DFT results

According to r2SCAN ΔSCF on r2SCAN+rVV10 geometries, a C atom (in C4H12NSi; bonded to N and 3 C) of the adsorbed product of the step O-H* + SiH2(NHtBu)2 → O-SiH2(NHtBu)* + tBuNH2 on α-cristobalite SiO<sub>2</sub> (101) with silanol number α<sub>OH</sub> = 4.9 nm⁻² (single silanols) (adsorption density 0.61 nm⁻²) (remark: its lab check passed, but had no case like this; the product may have lower forms) has a core-level C 1s binding energy (from the vacuum level of the adsorbate-free surface, calibrated to one measured line) of 291.67 eV.